Computed values

r2SCAN+rVV10 run on isolated N adatom on a 1T-ZrS₂ monolayer (remark: this method missed its lab check on barriers; the adatom is metastable, as it's lower once it enters or rearranges the surface; it may sink or react before it hops; may depend on the cell and k-mesh) finished: lowest-barrier direction's hop activation energy = 1.266 eV
hybrid DFT (HSE06) run on wurtzite ZnO, sulfur at the oxygen position neighboring copper at the zinc position (SO–CuZn), lowest formation energy configuration for each q (remark: a charge isn't stable at this strain; not checked against measurements) finished: thermodynamic transition level ε(+1/0) relative to the valence band maximum at a hydrostatic volumetric strain of +1.5% = 0.517 eV, defect level E(+1/0) − Ev, (001) biaxial strain of -2% = 0.439 eV, defect level E(+1/0) − Ev, (001) biaxial strain of +2% = 0.551 eV, CTL (+1/0) from the valence band edge at -1% strain, [100] uniaxial loading, most favourable orientation = 0.486 eV
rev-vdW-DF2//r2SCAN+rVV10 run on β-Si3N4(0001) with 6.0 Si-H and 6.0 NH per nm², etch step (*N)2(*NH)SiH + HF(g) + HF(g) → (*N)(*NH)SiHF + *NH + HF(g) (HF breaking the Si-N back bond (to *N), with a second HF as the proton's relay), 1.50 nm² cell (remark: not checked against measurements) finished: E_coads (both molecules before reaction, negative when bound) = -0.98 eV, net energy change from isolated reactants to isolated products = 0.08 eV, E(separated products) − E(separated reactants) at the best site found = -0.39 eV, ΔE_rxn from isolated reactants to adsorbed products (before desorption) = -0.27 eV
r2SCAN+rVV10//rev-vdW-DF2 run on decomposition of HCOOH* to COOH* + H* on the (321) surface of molybdenum precovered with ethylbenzene at 1.2 molecules per square nanometer, 1.67 nm² cell, PhEt: ethylbenzene (remark: not checked against measurements) finished: ΔE_rxn (species adsorbed separately) = -0.68 eV
DFT (PBEsol) run on perovskite CaTiO3 with 1 Sc for Ti and 1 Ta for Ti in 8 formula units, lowest arrangement found, stress-free, space group P1, pseudocubic axes a ≤ b ≤ c, single domain at 0 K and fixed strain (remark: the same calculation in r2SCAN+rVV10 missed its lab check; functionals disagree on how polar it is; seems to include a switch that may be irreversible; the cell is polar, so this may be a frozen ferroelectric's response; r2SCAN+rVV10 overestimates undoped CaTiO3's permittivity) finished: relative permittivity εr in the a direction from the D–E chord between ±1 MV/cm = 137, polarization change ΔP along a under 1 MV/cm applied in the dielectrically stiffer sense = 8.26 μC/cm2, energy storage density at 1 MV/cm along the a axis, in the stiffer sense = 3.71 J/cm³, induced polarization P_ind (1 MV/cm, E ∥ a, softer sense) = 15.74 μC/cm2, energy-storage density W at E = 1 MV/cm (E ∥ a, softer sense) = 6.20 J/cm³
HSE06 on r2SCAN geometries run on amorphous InGaZnO_x (In/Ga/Zn molar ratio 3/1/2), O atom (bonded to 3 In and 1 Zn; 2.91 Å from the defect) at an O vacancy holding one H (charge +1; as H on metal; the missing O was bonded to 3 In and 1 Ga; nearest metals Ga at 1.9 Å, In at 2.2 Å, In at 2.3 Å, In at 2.7 Å and Zn at 3.0 Å) (remark: such values missed their lab check; a learned potential made the glass) finished: C_Q(¹⁷O) = -2.53 MHz
PBEsol on r2SCAN geometries run on an extra Mo atom in densified amorphous SiO2, mean over cells' lowest sites (remark: not checked against measurements; the glass is a bond-switching model; this method may prefer other sites) finished: double donor level (+2/+1) above Ev = 2.42 eV, donor level (+1/0) above Ev = 3.13 eV
binary-encounter-Bethe (BEB) theory on G0W0 levels//ωB97X-D3(BJ) run on gaseous SiHClI2, name: chlorodiiodosilane (remark: not checked against measurements) finished: electron impact energy at maximum σ_ion = 58 eV
HSE06 on r2SCAN+rVV10 geometries run on polar orthorhombic (Pca21) Hf0.5Zr0.5O2 with La on 6.25% of the cation sites and W on 3.12% of the cation sites, stress-free, one quasi-random Zr15Hf14La2WO64 cell, uniform polarization reversal through the tetragonal structure finished: computed band gap (at the transition state) = 4.42 eV
RPBE//rev-vdW-DF2 run on dissociation of adsorbed SiI₃OCH(CH₃)₂ into adsorbed CH₃CH(CH₃)O and SiI₃ on Si/Ti-terminated C54-TiSi₂(131) (axis setting a < b < c) (remark: it probably has a faster way to split) finished: transition-state energy relative to the gas-phase reactant = -0.47 eV
TASK on r2SCAN geometries run on R3m InGaZnO₄ with Pb substituted for 6.25% of the Ga atoms (7.7×10²⁰ cm⁻³), crystal with separate Ga and Zn layers, neutral dopants in a periodic supercell, undoped r2SCAN lattice parameters, without SOC (remark: not checked against measurements) finished: computed mean energy of the majority-spin Pb s level in the gap above the valence band edge = 1.50 eV, computed bottom of the majority-spin Pb s level in the gap above the valence band edge = 1.36 eV, computed upper edge of the majority-spin lead s level in the band gap above the valence-band maximum = 1.53 eV, occupancy of the majority-spin Pb s-like gap state = 100 %, Pb weight of the majority-spin Pb s gap level = 35 %
DD-PBE0 on HSE06 geometries run on zinc-blende GaAs, titanium at the gallium position (TiGa), charge -1, spin 1, about Td symmetry, nucleus: As with 4 Ga at 2.44 to 2.45 Å, 6.21 Å from the atom with the most spin, mean of 12 alike finished: CQ(⁷⁵As) = -8.92 MHz, net spin within the atom's Voronoi cell = 0.003 electrons
rev-vdW-DF2 run on alpha-cristobalite SiO₂ (101) surface carrying 4.9 × 10¹⁴ single silanols/cm², band of the Si-O stretch of O bonded to Ge and Si (mixed with the Ge-O stretch of O bonded to Ge and Si; one mode per cell) at the reacting site after the step Ge-O-H* + HfCl4 → Ge-O-HfCl3* + HCl (earlier: GeCl4 binds at O-H and loses Cl as HCl, then H2O replaces the grafted group's Cl with OH, releasing HCl (three times)), lateral cell size 1.6 nm² (remark: the product may have lower forms) finished: average length of the stretching bonds = 1.639 Å
hybrid DFT (HSE06) run on 4H-SiC, vanadium at the silicon position neighboring phosphorus at the silicon position, 4H polytype, charge +1, spin 1/2, on the quasi-cubic site of Si and the quasi-cubic site of Si, about C1 symmetry, nucleus: V with 4 C at 1.95 to 2.00 Å, part of the defect and with the most spin finished: net spin within the atom's Voronoi cell = 1.019 electrons, atomic s spin population ρs (PAW sphere) = 0.009 electrons, d-orbital spin population in the atom's PAW sphere = 0.992 electrons
r2SCAN molecular dynamics run on Si(111)-H (one H per top Si atom) with F substituted for H at 5.2 nm⁻², one impact of a neutral 50 eV Ar atom, normal incidence, aimed 0.1 Å from the highest Si atom, on a line passing 0.10 Å from an H 1.5 Å above the top and 0.10 Å from an Si at the top, slab at 0 K, depths below the host's highest atom, negative above it (remark: one trajectory, not a mean) finished: lattice kinetic energy of the slab at time 0.8 fs = 0.00 eV, lattice kinetic energy of the slab at time 5 fs = 0.00 eV, lattice kinetic energy of the slab at time 9.2 fs = 0.05 eV, lattice kinetic energy of the slab at time 13.4 fs = 0.44 eV, lattice kinetic energy of the slab at time 16.7 fs = 3.05 eV, lattice kinetic energy of the slab at time 18.2 fs = 9.33 eV
LAK on r2SCAN geometries run on amorphous In-Ga-O with In:Ga = 1:5, Ga atom (neighbours O at 1.83, 1.84, 1.99 and 2.26 Å; H at 1.57 Å; nearest metal In at 3.05 Å; 1.57 Å from the defect) at interstitial H (charge -1; as H on metal; nearest metals Ga at 1.6 Å, In at 2.1 Å, Ga at 3.0 Å, Ga at 3.0 Å and Ga at 3.3 Å) (remark: such values missed their lab check; a learned potential made the glass; usually not the lowest form at this charge; the sign means little, as η is near 1) finished: quadrupole interaction constant C_Q of the ⁷¹Ga nucleus = -24.7 MHz, electric field gradient asymmetry parameter = 0.95
ωB97M-V/SMD//B3LYP-D4 run on cleavage of the Hf–O bond by aqueous HF₂⁻ in the Hf(OH)₃-OHf(OH)₃ cluster model of HfO₂, no added explicit waters, c(etchant) = 1 mol dm⁻³, path starting with coordination of the new group to the metal (remark: this method missed its lab check; the change with temperature is unreliable; a lower path may exist; the metal has fewer neighbors than in many solids, so may react far more easily than its film; the metal may hold too few waters; with so few waters the barrier may be far off; ωB97M-V's barriers on metals are below measured ones; forms with a further bridge, which can be much lower, were left out) finished: ΔG‡(80 °C, largest rise from reactants or any earlier minimum) = 59.4 kJ/mol, decadic logarithm of the Eyring–Polanyi rate per bond in s⁻¹ at 80 °C with etchant at 1 mol dm⁻³ = 4.1
PBEsol at r2SCAN's lattice run on ZB InP, hydrogen interstitial neighboring silicon at the indium position (Hᵢ–Si_{In}), charge 0, C3v symmetry, local vibrational mode: the highest of 7, mainly a stretch of Si-H finished: harmonic wavenumber for a supercell of 64 lattice sites with single-k-point sampling = 1778 1/cm
DFT (r2SCAN) run on amorphous InGaZnO_x (In/Ga/Zn molar ratio 1/4/1), Ga atom (bonded to 4 O; to 5 O without the defect; 2.48 Å from the defect) at interstitial H (charge -1; as a hydroxyl; nearest metals Ga at 2.5 Å, Zn at 2.5 Å, Ga at 2.5 Å, Ga at 2.5 Å and Ga at 2.7 Å) (remark: not checked against measurements; a learned potential made the glass; metals trap two of the electrons, and in HSE06 such forms are almost never as stable as charge +1; includes a lasting rearrangement of the glass; without the cell's charged background, about 0.2 eV higher per unit of positive charge; with the core hole its sign may differ) finished: initial-state gallium 1s core-electron binding energy minus its mean value in the film without defects = 0.11 eV, Ga 1s binding energy shift in the initial-state approximation, relative to the same atom without the defect = 0.25 eV
DFT (r2SCAN) run on MgO in Fm3̄m, no. 225, missing oxygen atom neighboring scandium at the magnesium position (VO–ScMg), net charge +1 e finished: average Bader charge of 4 O atoms 2.3 Å from the defect center = -1.61 e, average Bader charge of 4 Mg atoms 2.4 Å from the defect center = 1.63 e, O Bader charge averaged over 4 atoms of the type with the lower signed value among 2 types 3.2 Å from the defect center = -1.68 e, net Bader charge of one oxygen atom located 3.2 Å from the center of the defect, for the higher-valued of 2 kinds of site there = -1.60 e, average Bader charge of 4 Mg atoms 3.2 Å from the defect center = 1.66 e, atoms-in-molecules (AIM) charge of one oxygen atom 3.8 Å from the defect's center = -1.68 e
r2SCAN+rVV10 run on fluorinated (001)-oriented m-HfO₂ slab with 7.6 bridge-bonded F atoms per nm², F atom (in F3Si; bonded to Si, and to Hf of the surface) of reacted SiF4 (split into F3Si (on Hf and O) and F (on Hf)), coverage 0.95 × 10¹⁴ cm⁻² (remark: one of several forms of this termination; the surface is metastable, as it has a lower form; other products may be lower) finished: fluorine–silicon bond length = 1.62 Å, bond length between adsorbate F and surface Hf = 2.38 Å, z coordinate relative to the highest non-hydrogen atom of the slab without adsorbate = 1.0 Å
PBE0-D3(BJ)//ωB97X-D3(BJ) run on gas-phase abstraction Ir(cod)Cp + CH3 → Ir(cyclo[CH2CH2CHCHCH2CHCHCH])Cp + CH4, cod: 1,5-cyclooctadiene (remark: the same calculation in ωB97M-V missed its lab check on activation energies) finished: activation enthalpy at 298 K relative to the separated reactants on the doublet surface = 19.9 kJ/mol
LC-ωPBE-D3(BJ)/SMD//B3LYP-D4 with no outer waters run on aqueous conversion of [Ce(C2O4)(H2O)7]⁺ (capped square antiprismatic, doublet, ligand bound by 2 carboxyl O) to [Ce(C2O4)(H2O)5]⁺ (capped trigonal prismatic, doublet, ligand bound by 2 carboxyl O), balanced by liquid water; ligand, in any protonation state: oxalate (remark: not checked against measurements) finished: ΔG° at 25 °C = -8.8 kJ/mol
PBEsol ΔSCF on r2SCAN+rVV10 geometries run on bare GaN (101̄0) substrate, C atom (bonded to H, 2 C and Ru; C-C 1.42 to 1.43 Å, C-Ru 2.13 Å; one of 7 alike) of intact adsorbed RuCp2, coverage 1.01 × 10¹⁴ cm⁻² (remark: its lab check passed, but had no case like this; partly dissociated, with a bond stretched by over 18%) finished: BE(C 1s) relative to E_vac of the surface prior to adsorption (single-line experimental calibration) = 289.88 eV
r2SCAN+rVV10 on rev-vdW-DF2 geometries run on uncoated AlN(101̄0) substrate, ordered monolayer of the carboxylic acid C5H10O2 (R-COOH → RCOO* + H*, R = butyl, H* on a surface anion) (remark: not checked against measurements; a small difference, which magnifies errors) finished: reaction energy ΔEr per molecule inserted into the monolayer (from 2.59 to 3.24 molecules/nm², negative if downhill) = -5.1 eV, reaction energy ΔEr per molecule inserted into the monolayer (from 3.24 to 4.32 molecules/nm², negative if downhill) = -2.6 eV
LAK on r2SCAN geometries run on amorphous In-Zn oxide (In:Zn = 1:3), Zn atom (bonded to 4 O; 1.80 Å from the defect) at an O vacancy (charge +2; the missing O was bonded to 4 Zn; nearest metals Zn at 1.8 Å, Zn at 1.9 Å, Zn at 2.0 Å, Zn at 2.1 Å and Zn at 3.0 Å) (remark: such values missed their lab check; a learned potential made the glass; the sign means little, as η is near 1) finished: ⁶⁷Zn C_Q = 7.4 MHz
r2SCAN+rVV10 run on La-doped polar orthorhombic HfO₂ (Pca2₁) with La on 6.25% of cation sites and charge-compensating vacancies on 1.56% of O sites, (111) film, equibiaxial strain +3%, one SQS realization, cell contents Hf₃₀La₂O₆₃ (remark: not checked against measurements) finished: εr^S (static, mean) = 29.2, low-frequency dielectric constant along the growth direction at constant strain = 26.7, average ion-clamped dielectric constant ε∞ = 4.67, static relative permittivity εr along the long axis a at constant strain = 21.8, static dielectric constant along b at fixed strain = 29.1, static dielectric constant along the polar c axis at fixed strain = 36.6
DFT (r2SCAN) run on Ni3Si in Pm-3m, P trapped at a vacancy of Si, P next to 12 Ni (remark: not checked against measurements; the small cell strains the interstitial, raising its energy) finished: interstitial P–vacancy binding energy without zero-point correction (positive = attractive) = 6.01 eV, interstitial P–vacancy binding energy including zero-point energy (positive = attractive) = 6.05 eV
hybrid DFT (HSE06) run on InGaZnO₄ in P2/m, no. 10, lithium at the zinc position neighboring hafnium at the indium position (LiZn–HfIn), Ga and Zn ordered in rows, charge +1, spin 1/2, on the In site with 6 O at a mean 2.19 Å, about C1 symmetry, nucleus: Li with 5 O at 1.93 to 2.23 Å, part of the defect, 2.14 Å from the atom with the most spin finished: isotropic HFCC of ⁷Li = -2.15 MHz, ⁷Li dipolar hyperfine coupling T (A∥ = a_iso + 2T) = 2.14 MHz, ⁷Li quadrupolar coupling constant CQ = -0.12 MHz, net spin within the atom's Voronoi cell = -0.004 electrons, p-orbital spin population in the atom's PAW sphere = -0.001 electrons
rev-vdW-DF2 run on pristine Rh(111), band of the in-plane vibration of H bonded to three Rh (the higher in wavenumber of 2 such; one mode per cell) at the reacting site before the step Cl* + H* → HCl (earlier: HCl dissociates at a bond to H), lateral cell size 1.0 nm² (remark: such values missed their lab check in r2SCAN+rVV10) finished: harmonic wavenumber = 762 1/cm
r2SCAN+rVV10 run on short-circuited TiN(111)/Hf₀.₅Zr₀.₅O₂(001)/TiN(111) capacitor with a polar Pca2_1 film and N-terminated electrodes, 8 cation planes thick, ordered alloy, rock-salt TiN strained to fit the film, abrupt single-domain model, polarization counted from cubic fluorite, with 1/2 O added for each outermost cation at its top interface, polarized away from the top interface, at the interface that the polarization points away from (remark: not checked against measurements; an electrode reconstructed) finished: interfacial Hf–Ti contact density (Hf in the film, Ti in the electrode) = 10.1 per nm², closest Hf(film)···Ti(electrode) contact = 3.32 Å, mean contact distance d(Hf_film–Ti_electrode) = 3.62 Å
HSE06 at r2SCAN's lattice run on hexagonal La₂O₃, silicon at the lanthanum position neighboring nitrogen at the oxygen position (SiLa–NO), q = +3, 4-coordinate O site, point group C1 finished: bond length r(N–O) in the defect centre = 1.348 Å, average distance between the defect Si atom and 3 neighboring O atoms = 1.634 Å